Formula & Case & Theory & Remark & Result \\
\hline
gas-phase dissociative electron attachment e⁻ + GeHMe2 → GeMe2 + H⁻ & - & r2SCAN-D4//ωB97X-D3(BJ) & not checked against measurements; a structure keeps a stray imaginary mode & thermochemical threshold at 0 K 1.75 eV \\
amorphous In-Zn oxide (In:Zn = 1:5) & O atom (bonded to 2 In and 1 Zn; to 1 In and 3 Zn without the defect; 2.18 Å from the defect) at an O vacancy (charge +2; the missing O was bonded to 3 In; nearest metals In at 2.1 Å, In at 2.3 Å, In at 2.9 Å, Zn at 2.9 Å and Zn at 3.1 Å) & DFT (r2SCAN) & not checked against measurements; a learned potential made the glass; includes a lasting rearrangement of the glass; without the cell's charged background, about 0.2 eV higher per unit of positive charge; with the core hole its sign may differ & initial-state O 1s core-level shift (CLS) from the mean O binding energy in the defect-free film 0.20 eV; defect-induced initial-state shift in the O 1s binding energy of the same atom 0.43 eV \\
cleavage of the Si–H bond in SiH(SiH3)2-H (Si cluster model) by aqueous OH⁻ & 1 further explicit water, etchant at 1 mol/L, associative path & r2SCAN-D4/SMD//B3LYP-D4 & this method missed its lab check; with so few waters the separated reactants lie too high, so the etchant seems too reactive & free energy of activation ΔG_act (25 °C, max. rise from reactants or any prior minimum) 38.9 kJ mol⁻¹; log10 k (Eyring, per bond, k in s⁻¹, 25 °C, 1 M etchant) 6.0 \\
aqueous cleavage of the Ge-Ge bond of GeH3-GeH3 (a cluster model of germanium) by HF & 3 additional explicit water molecules, 1 M etchant, direct pathway without adduct formation & ωB97M-V/C-PCM//B3LYP-D4 & this method missed its lab check; ωB97M-V's barriers for Ge and SiGe are far above those from measured etch rates & free energy of activation ΔG_act (25 °C, max. rise from reactants or any prior minimum) 165.8 kJ mol⁻¹; log10 k (Eyring, per bond, k in s⁻¹, 25 °C, 1 M etchant) -16.3 \\